Calculated properties

* HfN in No. 225, Mo diffusion via vacancies, substitutional on the Hf site, paired with V_Hf: PBEsol on r²SCAN geometries (remark: the same calculation in r2SCAN missed its lab check) activation energy of diffusion at a fixed vacancy concentration 4.40 eV
* adsorbed IrCl(CO) on Ir(111): optB88-vdW//rev-vdW-DF2 (remark: the same calculation in rev-vdW-DF2 missed its lab check) formation energy (against Ir(s), CH4(g), H2O(g), HCl(g) and H2(g)) 0.71 eV
* Ru(0001) with an adlayer of P atoms, A = 1.02 nm²: rev-vdW-DF2 work function (7.9 per nm²) 5.54 eV, mean Bader charge per adsorbate (7.9 per nm²) -0.03 e, work function (9.8 per nm²) 5.52 eV, mean Bader charge per adsorbate (9.8 per nm²) -0.01 e, work function (11.8 per nm²) 5.42 eV, mean Bader charge per adsorbate (11.8 per nm²) 0.01 e
* amorphous Ga-Zn oxide (Ga:Zn = 1:1), Ga atom (bonded to 4 O; 3.09 Å from the defect) at an O vacancy (charge 0; the missing O was bonded to 1 Ga and 2 Zn; nearest metals Ga at 1.4 Å, Zn at 1.6 Å, Zn at 2.2 Å, Ga at 3.1 Å and Ga at 3.5 Å): HSE06 on r²SCAN geometries (remark: such values missed their lab check; a learned potential made the glass) quadrupole coupling C_Q of ⁷¹Ga 17.8 MHz
* ordered In0.75Al0.25As in No. 215, Sn replacing In (Sn_In), ordered alloy: DD-RSH-CAM (remark: this method missed its lab check) highest stable charge 1 e, lowest stable charge 0.00 e
* AlH(Me-amd) on Al/Co-terminated CoAl(110), Me-amd: N,N'-dimethylacetamidinate: rev-vdW-DF2 shortest bond from adsorbate Al to surface Co 2.36 Å, shortest bond from adsorbate Al to surface Al 2.82 Å, shortest bond from adsorbate H to surface Co 1.54 Å, longest Al-N bond length within the adsorbate 1.94 Å, longest C-N bond length within the adsorbate 1.45 Å, Al-C bond length within the adsorbate 2.35 Å
* Mo((CH3)3CN)(NH2) adsorbed on Mo/N-terminated β-Mo2N(001): rev-vdW-DF2 (remark: this method missed its lab check; the program warned about an electronic state) formation energy (against Mo(s), CH4(g), NH3(g) and H2(g)) 0.86 eV
* gas-phase reaction [SiH2]2 → 2 SiH2: a collision-limit estimate on ωB97M(2)//PBE0-D3(BJ) (remark: not checked against measurements) log10 of an upper bound on the high-pressure rate constant in s⁻¹ (200 °C) -9.7, log10 of an upper bound on the high-pressure rate constant in s⁻¹ (300 °C) -5.1, log10 of an upper bound on the high-pressure rate constant in s⁻¹ (400 °C) -1.9